Computed values

TaMoSe4, chlorine-on-selenium substitution (next to 3 Ta) in a sheet, 1/24 substitution by r2SCAN meta-GGA => substitutional energy -0.62 eV
Pb2CdSTe2 (P-3m1), (11-20) facet, 13.0 Å thick film by HSE06 hybrid DFT (remark: doubtful: the cells may differ in a second way, such as a distortion that only some of them made, so their differences needn't come from the stated change) => calculated Eg (direct) 1.788 eV